Simulation summary

compound & case & method & sum of C atomic spin populations [electrons] & sum of Si atomic spin populations [electrons] & sum of Zn atomic spin populations [electrons] \\
\hline
zinc-blende silicon carbide & zinc-for-silicon substitution (ZnSi), polytype: 3C, defect charge: +1, total spin: 3/2, approx. defect point group: Td & HSE06 hybrid DFT & 2.67 & 0.10 & 0.23 \\